Task: estimate the r²SCAN+U result for tetragonal Ba₂CoF₆ (I4/mmm).
Answer: mean atomic volume 15.1 Å3/atom

Q: What does r2SCAN meta-GGA give for Mn2Fe3Ga3 (Pmmm)?
A: The mean atomic volume is 12.9 Å3/atom.